Simulation summary

r2SCAN on HSE06 geometries gives the C(O)–S(O) pair in alpha-quartz SiO₂ (#154) (charge +1, spin 1/2, about C1 symmetry, nucleus: Si with 3 O at 1.58 to 1.60 Å and 1 S at 2.27 Å, 3.61 Å from the atom with the most spin) a net spin within the atom's Voronoi cell of 0.050 electrons.
HISS predicts that a single oxygen vacancy flanked by 2 N that substitute for 2 O, near the interface of amorphous HfO₂ on amorphous In₂O₃ (d_int = 1.0 Å (in a-HfO₂, from interface #1)) (remark: one site in one model; a metastable level in HSE06; involves a charge at which two N have bonded as N2 or its anion; a nearby site is lower; a lower state of another sort isn't counted; the defect moves or rebonds away from this site; includes a wider rearrangement of the stack; the same calculation in HSE06 missed its lab check) has a (+4/+3) charge transition level above the a-In₂O₃ VBM of 1.80 eV.
RPBE//rev-vdW-DF2 predicts that the reaction MoCp2* + H* → Mo(Cp)* + CpH* on Si-terminated Mo5Si3(110) (remark: this method puts whole depositions too far uphill) has a reaction energy for separately adsorbed reactants and products of -0.87 eV.
PBEsol on r2SCAN geometries gives one impact of a neutral 15 eV Ar atom on monolayer graphene in vacuum (impinging along the normal, 0.1 Å off the middle of the widest gap between top atoms, lateral distances 1.32 Å and 1.36 Å to two C atoms at the top, 0 K slab, when the force on the projectile peaks) (remark: not checked against measurements; one trajectory, not a mean) a P.E. w.r.t. the resting slab and a non-interacting projectile of 8.96 eV.
rev-vdW-DF2 predicts that outward diffusion of B at the Al-terminated θ-CuAl2(001) surface (1.4 B atoms/nm², from its most stable site up to 2.15 Å deep to that on the surface) (remark: not checked against measurements; the highest saddle may be that of a move along the surface; not the effective barrier, as the route passes a lower minimum that would trap the atom) has a saddle-point energy relative to the initial site, ZPE not included of 0.57 eV.
harmonic transition-state theory on optB88-vdW//rev-vdW-DF2 predicts that *CH₃CH₂CCH → *CH₃CH₂CC + *H on the Co/Si-terminated CoSi₂(110) facet (remark: the same calculation in rev-vdW-DF2 missed its lab check on barriers) has a base-10 logarithm of the forward reaction rate constant in s⁻¹ at 200 °C of -4.3, a base-10 logarithm of the forward reaction rate constant in s⁻¹ at 300 °C of -1.2, a base-10 logarithm of the forward reaction rate constant in s⁻¹ at 400 °C of 1.0, a log10 of the backward rate constant in site⁻¹ s⁻¹ at 300 °C and unit coverages of 5.7 and a log10 of the reaction probability per incident gas molecule at 300 °C of 0.0.
G0W0@ωB97X-D3(BJ)//ωB97X-D3(BJ) predicts that gaseous SiCl2(thf) (name: dichloro(tetrahydrofuran)silicon) has a BE of occupied level 13 (levels counted from the highest, degeneracies grouped) of 16.0 eV, a BE of occupied level 14 (levels counted from the highest, degeneracies grouped) of 16.4 eV, a BE of occupied level 15 (levels counted from the highest, degeneracies grouped) of 18.2 eV and a BE of occupied level 16 (levels counted from the highest, degeneracies grouped) of 18.7 eV.
HSE06 ΔSCF on r2SCAN geometries gives an O atom (neighbours Zn at 1.88 Å (which has 4 O), Ga at 1.92 Å (5 O), Zn at 1.95 Å (4 O); 2.62 Å from the defect) at interstitial H (charge -1; as H on metal; nearest metals Ga at 1.5 Å, Zn at 2.8 Å, Zn at 2.9 Å, Ga at 3.1 Å and Ga at 3.2 Å) in amorphous Ga-Zn mixed oxide with a molar Ga-to-Zn ratio of 1:1 (remark: not checked against measurements; a learned potential made the glass; usually not the lowest form at this charge; without the cell's charged background, about 0.2 eV higher per unit of positive charge) an O 1s BE shift vs. mean O BE of the defect-free film of -0.91 eV.
r2SCAN meta-GGA predicts that Pd migration by the vacancy mechanism in rock-salt ZrN (Fm-3m) (path: the lowest for long-range travel, on Zr's site, paired with a vacancy of Zr) (remark: not checked against measurements) has a diffusion energy barrier of 2.84 eV.
r2SCAN meta-GGA gives Y segregated to the coincidence interface between Mo(110) and TiN(001) (solute at the most compressed of the Mo sites, 0.84 nm² of interface per solute, matching 12:10 surface unit cells, rotated 26.2°, TiN at -1.9% and -4.1% strain) (remark: not checked against measurements; an idealized interface, with no sites tried inside the TiN) a solute segregation energy, referenced to a substitutional site in bulk Mo (negative values favour segregation) of 0.13 eV.
ωB97M-V/C-PCM//B3LYP-D4 predicts that the aqueous cleavage of the Hf-O bond of Hf(OH)3-OY(OH)2(H2O) (a cluster model of doped or mixed HfO2) by acid hydrolysis with H3O⁺ (hydrolytic pathway, 1 M etchant, 3 added explicit waters) (remark: this method missed its lab check; the change with temperature is unreliable; the metal has fewer neighbors than in many solids, so may react far more easily than its film; the metal may hold too few waters; ωB97M-V's barriers on metals are below measured ones; forms with a further bridge, which can be much lower, were left out) has a log10 of the per-bond transition state theory rate in s⁻¹ at 80 °C in 1 M etchant of 5.8 and a log10 of the per-bond transition state theory rate in s⁻¹ at 160 °C in 1 M etchant of 7.1.
HISS gives Sn on Zn's site in ZnTe (F-43m) (net spin 1 μB at charge +1 and 0 μB at charge 0) (remark: such values missed their lab check) an E_rel (q = +1, from the q = 0 geometry) of 0.29 eV, an electron–phonon coupling strength (Huang–Rhys factor) in charge state +1, from the geometry of charge state 0 of 20, an effective phonon frequency ħΩ for charge state +1 in the +1/0 configuration coordinate diagram of 14 meV, an E_rel (q = 0, from the q = +1 geometry) of 0.31 eV, an electron–phonon coupling strength (Huang–Rhys factor) in charge state 0, from the geometry of charge state +1 of 21 and an effective phonon frequency ħΩ for charge state 0 in the +1/0 configuration coordinate diagram of 14 meV.